Computed values

r2SCAN gives cubic Cs<sub>2</sub>NaAlF<sub>6</sub> [Fm-3m] (remark: without LO-TO splitting) an ω<sub>max</sub>(Γ) of 531 cm⁻¹.
PBEsol predicts that rhombohedral MgLu<sub>2</sub>IrO<sub>6</sub> [R-3] (lattice fixed to that of MgLu<sub>2</sub>CoO<sub>6</sub>) (remark: without LO-TO splitting) has an ω<sub>max</sub>(Γ) of 782 cm⁻¹.
SG4 predicts that tetragonal La<sub>3</sub>O<sub>4</sub>I [P4/mmm] (lattice fixed to that of La<sub>3</sub>O<sub>4</sub>At) (remark: without LO-TO splitting) has an ω<sub>max</sub>(Γ) of 503 cm⁻¹.
SevenNet-0 (machine-learned potential) gives rhombohedral PRhF<sub>6</sub> [R-3] (remark: without LO-TO splitting) an ω<sub>max</sub>(Γ) of 626 cm⁻¹.
MACE-MPA-0 (machine-learned potential) predicts that La3Ni2Au [P4/mmm] (on the lattice of Y3Ni2Au) (remark: without LO-TO splitting) has an ω<sub>max</sub>(Γ) of 127 cm⁻¹.
r2SCAN gives orthorhombic Ba<sub>4</sub>SbCl<sub>5</sub> [Immm] (remark: without LO-TO splitting) an ω<sub>max</sub>(Γ) of 179 cm⁻¹.
PBEsol predicts that rhombohedral CsAsF<sub>6</sub> [R-3m] (remark: without LO-TO splitting) has an ω<sub>max</sub>(Γ) of 669 cm⁻¹.
PET-MAD-S 1.6 (machine-learned potential) predicts that CsF₆HgK [P3m1] (cell parameters taken from CsRbHgF₆) (remark: without LO-TO splitting) has an ω<sub>max</sub>(Γ) of 454 cm⁻¹.
r2SCAN gives In2PbBr2I2 [C2/m] (+2.4% biaxial strain in the (100) plane, other dimensions held) (remark: without LO-TO splitting) an ω<sub>max</sub>(Γ) of 110 cm⁻¹.
MACE-MPA-0 (machine-learned potential) gives orthorhombic Y<sub>2</sub>NiAg [Amm2] (under +6.75% shear between [001] and [100]) (remark: without LO-TO splitting) an ω<sub>max</sub>(Γ) of 168 cm⁻¹.
rVV10 gives trigonal Hf<sub>2</sub>TaSe<sub>4</sub>Te<sub>2</sub> [P3m1] (remark: without LO-TO splitting) an ω<sub>max</sub>(Γ) of 218 cm⁻¹.
rVV10 gives monoclinic Al<sub>2</sub>Te<sub>2</sub>ClBr [Cm] (remark: without LO-TO splitting) an ω<sub>max</sub>(Γ) of 490 cm⁻¹.
HSE03 gives NiAs-type SnCu (biaxially strained by +2.4% in the (10-10) plane, cell otherwise fixed) (remark: without LO-TO splitting) an ω<sub>max</sub>(Γ) of 193 cm⁻¹.
PBEsol gives tetragonal Ti<sub>2</sub>MoAl [P4/mmm] (remark: without LO-TO splitting) an ω<sub>max</sub>(Γ) of 316 cm⁻¹.
r²SCAN+rVV10 gives orthorhombic ZnSn<sub>3</sub>O<sub>4</sub> [Pmm2] (remark: without LO-TO splitting) an ω<sub>max</sub>(Γ) of 572 cm⁻¹.
PBEsol gives Cr2Mn3Al [P4/mmm] (at 5 GPa) (remark: without LO-TO splitting) an ω<sub>max</sub>(Γ) of 392 cm⁻¹.
PET-OMat-S (machine-learned potential) gives cubic YScPd<sub>2</sub> [Fm-3m] (lattice fixed to that of YScCu<sub>2</sub>) (remark: without LO-TO splitting) an ω<sub>max</sub>(Γ) of 210 cm⁻¹.
PBEsol gives monoclinic CsAgAlF<sub>6</sub> [C2] (remark: without LO-TO splitting) an ω<sub>max</sub>(Γ) of 601 cm⁻¹.
LDA gives tetragonal Cu<sub>4</sub>Si [I4/m] (remark: without LO-TO splitting) an ω<sub>max</sub>(Γ) of 309 cm⁻¹.
r2SCAN predicts that trigonal HfZr<sub>2</sub>SiC<sub>4</sub> [P3m1] (biaxially strained by +1.5% in the (11-20) plane) (remark: without LO-TO splitting) has an ω<sub>max</sub>(Γ) of 746 cm⁻¹.
MACE-MPA-0 (machine-learned potential) predicts that orthorhombic WTi<sub>3</sub>C<sub>4</sub> [Pmm2] (remark: without LO-TO splitting) has an ω<sub>max</sub>(Γ) of 616 cm⁻¹.
PET-OMat-S (machine-learned potential) predicts that trigonal In<sub>4</sub>P<sub>2</sub>BiSb [P3m1] (remark: without LO-TO splitting) has an ω<sub>max</sub>(Γ) of 288 cm⁻¹.
SevenNet-0 (machine-learned potential) gives C38-type MnAlGe (-1% axial strain in the [001] direction) (remark: without LO-TO splitting) an ω<sub>max</sub>(Γ) of 299 cm⁻¹.
PBEsol gives hexagonal LaAgAs [P6<sub>3</sub>/mmc] (remark: without LO-TO splitting) an ω<sub>max</sub>(Γ) of 209 cm⁻¹.